Compound, Space group, Case, Method, "Seebeck coefficient (1e+18 cm⁻³ doping, 600 K) [μV K⁻¹]", "Seebeck coefficient (1e+19 cm⁻³ doping, 600 K) [μV K⁻¹]", "Seebeck coefficient (1e+20 cm⁻³ doping, 600 K) [μV K⁻¹]", "Seebeck coefficient (1e+21 cm⁻³ doping, 600 K) [μV K⁻¹]"
platinum(II) sulfate, "P4₂/m, tetragonal", p-type conduction, r²SCAN + SOC, 809, 611, 413, 220
Na₂LiAlP₂, "Cmce, orthorhombic", p-type conduction, HSE06 + SOC, 716, 518, 321, 133